First-principles data

| Crystal | Symmetry | Case | Functional | Remark | Result |
|---|---|---|---|---|---|
| alpha-Si₃N₄ | P31c | Hf(Si) defect, substitutional on Wyckoff letter c (multiplicity 6), nitrogen coordination number 4, mean neighbour distance 1.74 Å | HSE06 hybrid DFT | spin-orbit coupling matters here, and is left out; less sure for a partly filled d or f shell; the host's gap may be too narrow | ε(0/-) − Ev 5.23 eV; Ec − ε(0/-) 0.90 eV |
| Fe | Im-3m | interstitial C at the 1/2⟨111⟩ screw dislocation, Burgers vector 1/2⟨111⟩, line along ⟨111⟩, one defect per 7.4 Å of line | RPBE | - | shortest interatomic distance to C at the core 1.95 Å; Löwdin Q(C), core site -1.01 e; core-centre distance of the minimum-energy site 1.0 Å; excess Voronoi volume of the lowest-energy site, evaluated in the undecorated dislocation core 3.8 % |
| reaction W(N(CH3)2)* + H* → W* + HN(CH3)2* on Si-terminated tetragonal WSi2(112) | - | - | RPBE//rev-vdW-DF2 | this method puts whole depositions too far uphill | ΔrE for separately adsorbed species 1.30 eV |
| ZrO₂:In (Pca2₁, 12.5% cation-site substitution, 3.12% of O sites vacant for charge balance) | - | zero stress, single Zr₂₈In₄O₆₂ SQS, homogeneous polarization switching via Pbcm, O ions crossing the cation planes | r2SCAN meta-GGA | not checked against measurements | polarization reversal barrier 140.5 meV per formula unit; energy of the switched state relative to the initial state, with the dopant sites unchanged 6.9 meV per formula unit; spontaneous polarisation along c, taken as half the switched charge 70.0 μC cm⁻² |
| gas-phase reaction ZnH(OEt) → ZnH2 + MeCHO | - | - | r2SCAN-D4//PBE0-D3(BJ) | not checked against measurements | enthalpy of activation at 298 K (one step) 125.5 kJ mol⁻¹ |
| amorphous In-Ga-Zn-O (In:Ga:Zn = 2:1:1) | - | O atom (bonded to 3 In and 1 Ga at 1.84 to 2.53 Å), defect-free, melt-quenched sample 6 | r2SCAN meta-GGA | such values missed their lab check; a learned potential made the glass | ¹⁷O QCC (C_Q) 3.51 MHz; quadrupole asymmetry parameter η 0.29 |
| pristine am-InGaZnO₄ surface | - | C atom (in C3H9Si; bonded to 3 H and Si; one of 3 alike) of reacted SiMe3Cl (split into C3H9Si (on O) and Cl (on Zn)), adsorbed at a surface density of 0.86 × 10¹⁴ per cm² | r2SCAN+rVV10 | one small patch, and a learned potential made the glass; other products may be lower | internuclear distance of the carbon-hydrogen bond 1.09 Å; internuclear distance of the carbon-silicon bond 1.85 Å; z coordinate relative to the highest non-hydrogen atom of the slab without adsorbate 2.4 Å |
| bare InP(110) | - | O atom (bonded to P and 2 In of the surface) of reacted O3 (split into 3 × O (on In and P)), coverage 0.68 per nm² | r2SCAN ΔSCF on r2SCAN+rVV10 geometries | its lab check passed, but had no case like this; other products may be lower | BE(O 1s) relative to E_vac of the surface prior to adsorption (single-line experimental calibration) 535.73 eV |
| gaseous GeBrI3 | - | name: bromotriiodogermane | ωB97X-D3(BJ) | - | Hirshfeld atomic charge of Ge 0.24 e; Hirshfeld atomic charge of Br -0.10 e; Hirshfeld charge per I atom -0.05 e |
| IrAl | Pm-3m | free-standing 3.03 nm thick (111) film, 35 atomic layers, both faces Al-terminated, 300 K, current along [10-1], by projection on atomic spheres | r2SCAN meta-GGA | - | G_layer/G_total (ballistic, layer 13 from the top, Al) 0.1 %; G_layer/G_total (ballistic, layer 14 from the top, Ir) 4.4 %; G_layer/G_total (ballistic, layer 15 from the top, Al) 0.2 %; G_layer/G_total (ballistic, layer 16 from the top, Ir) 4.9 %; G_layer/G_total (ballistic, layer 17 from the top, Al) 0.2 %; G_layer/G_total (ballistic, layer 18 from the top, Ir) 5.1 % |
| reaction Ti(CH3CH(CH3)OH)(CH3CH(CH3)O)3(NH)* → Ti(CH3CH(CH3)O)3(NH)* + CH3CH(CH3)OH* on N/Ti-terminated TiN(100) | - | - | rev-vdW-DF2 | - | dTS(Ti-O), breaking bond 3.71 Å; magnitude of the TS imaginary frequency with the slab atoms held fixed 52 cm^-1; total net Bader charge of the adsorbed species in the TS geometry -0.95 e; E_ZPE(TS) − E_ZPE(IS) -0.01 eV |
| CsCl-type RuSi(110) / 4 atomic planes of hcp Ru(0001) / CsCl-type RuSi(110) junction | - | from bottom to top, 8:15:8 cell coincidence, strain no more than 1.1%, close-packed rows aligned | r2SCAN meta-GGA | this method missed its lab check; an idealized interface | work of adhesion (W_adh) of the upper RuSi to the Ru interlayer 4.02 J/m2 |
| GaN | - | As(N) defect, charge +1, spin 1/2, about C1 symmetry, nucleus: N with 4 Ga at 1.93 to 1.97 Å, 3.2 Å from the atom with the most spin | PBEsol on HSE06 geometries | - | isotropic ¹⁴N hfcc 5.68 MHz; ¹⁴N anisotropic hyperfine constant b (A∥ = a + 2b) 3.92 MHz; Voronoi spin population of the atom 0.077 electrons |
| bare W(110) | - | reaction AlMe3 → C3H8Al* + H* (by C-H scission; AlMe3 = trimethylaluminium) at a full inhibitor layer of butanethiol (bound by BuSH → C4H9* + S* + ½ H2; 2.7 per nm²), 1.48 nm² cell, gas at 10 Pa | transition-state theory on optB88-vdW//r2SCAN+rVV10 | not checked against measurements; its electronic state is in doubt; the inhibitors move aside, over an unknown barrier; with estimated vibrations | lg(r_net / s⁻¹) per site, competing pathways excluded, T = 150 °C -5.7; lg(r_net / s⁻¹) per site, competing pathways excluded, T = 250 °C -5.0; lg(r_net / s⁻¹) per site, competing pathways excluded, T = 350 °C -4.5 |
| (Mg, Hf)-codoped w-AlN with Mg on 25% and Hf on 25% of cation sites | - | unstressed single-domain crystal, disorder represented by a single Al₂₄Mg₁₂Hf₁₂N₄₈ quasirandom cell | r2SCAN meta-GGA | not checked against measurements | C11 275 GPa; C12 134 GPa; C13 125 GPa; C33 160 GPa; C44 98 GPa |
| Si₃₀C₁₀O₅₅H₃₀ supercell representing OSG (SiCOH) with 1 terminal methyl per 3 Si | - | reaction Si-O + H2O → Si-OH + H-O of one molecule with one Si-O bond, representative scissile bond of 1.6 Å, attacked Si center 4-fold coordinated by O, departing O 2-fold by Si with a bond angle of 145° | PBE0-D3(BJ) on r2SCAN+rVV10 geometries | the same calculation in r2SCAN+rVV10 missed its lab check on reaction energies; the glass is a bond-switching model | reaction energy relative to the gas-phase molecule and the pristine glass (negative = exothermic) 0.34 eV |
| wet-etch step in which aqueous OH⁻ cleaves the SiC or SiCO model cluster Si(CH₂SiH₃)F₂-CH₂SiH₃ at the Si-C bond | - | 3 additional explicit H₂O, etchant at 1 mol L⁻¹, associative reaction path | PBE0-D3(BJ)/SMD//B3LYP-D4 | this method missed its lab check | effective activation Gibbs energy at 25 °C (maximum rise above the lowest preceding minimum, reactants included) 114.4 kJ mol⁻¹; log10 of the per-bond transition state theory rate in s⁻¹ at 25 °C in 1 M etchant -7.3 |
| aqueous conversion of [In(C2H4NO2)(H2O)4]²⁺ (octahedral, singlet, ligand bound by 1 amine N and 1 carboxyl O) to [In(C2H4NO2)(H2O)5]²⁺ (capped trigonal prismatic, singlet, ligand bound by 1 amine N and 1 carboxyl O) | - | balanced by liquid water; ligand, in any protonation state: glycinate | ωB97M-V/SMD//B3LYP-D4 with no outer waters | not checked against measurements | standard Gibbs free energy change at 25 °C 15.8 kJ mol⁻¹ |
| addition reaction MoO₂Br₂ + Si₂H₆ → MoO(SiH₃O)(SiH₃)Br₂ in the gas phase | - | - | r2SCAN-D4//ωB97X-D3(BJ) | not checked against measurements | singlet TS enthalpy relative to isolated reactants (T = 298 K) 135.9 kJ mol⁻¹ |
| polar orthorhombic (Pca21) Hf0.5Zr0.5O2 with Al on 6.25% of the cation sites and compensating vacancies on 1.56% of the O sites | - | (111) film at 0% biaxial strain, one quasi-random Hf15Zr15Al2O63 cell | r2SCAN meta-GGA | not checked against measurements | lattice parameter a 5.266 Å; b-axis length 5.032 Å; unit-cell dimension along the c axis 5.058 Å |
| a-GaZnO (Ga:Zn = 5:1) | - | O atom (neighbours Ga at 1.83 Å (which has 4 O), Ga at 1.84 Å (5 O), Zn at 1.96 Å (4 O); 2.4 Å from the defect) at interstitial H (charge 0; as H on metal; nearest metals Zn at 1.9 Å, Ga at 2.2 Å, Ga at 2.8 Å, Ga at 2.9 Å and Ga at 3.0 Å) | LAK on r2SCAN geometries | a learned potential made the glass; this form is never the stable one in HSE06 | ¹⁷O isotropic hfcc -18.9 MHz; principal ¹⁷O HFCC (smallest in magnitude) -6.0 MHz; principal value of A(¹⁷O) with the second-largest magnitude -6.6 MHz; largest-magnitude principal value of the ¹⁷O hyperfine tensor -44.1 MHz |
| a regular O atom near the interface of amorphous SiO2 on amorphous InGaZnO4 | - | 5.6 Å into the amorphous SiO2 from interface 1, total charge +1, reaction: O-H → H on another O, sought towards the channel's middle | HSE06 hybrid DFT | one path at one site in one model; not checked against measurements | activation barrier in the forward direction 0.38 eV |
| gas-phase dissociative electron attachment e⁻ + AsH2(OSiMe3) → AsH2 + OSiMe3⁻ | - | - | ωB97M-V//ωB97X-D3(BJ) | not checked against measurements | thermodynamic energy threshold E_thr at 0 K 0.51 eV |
| elementary step CH₃CH₂C(O)CCCHCHCH* + * → CH₃CH₂C(O)CCCHCHC* + H* on Mo(321) | - | - | harmonic transition-state theory on r2SCAN+rVV10//rev-vdW-DF2 | the same calculation in rev-vdW-DF2 missed its lab check on barriers | lg(k_fwd/s⁻¹) at 200 °C 7.9; lg(k_fwd/s⁻¹) at 300 °C 8.8; lg(k_fwd/s⁻¹) at 400 °C 9.4; log10 of the reverse rate constant in s⁻¹ at 300 °C, per site at unit coverages 2.6 |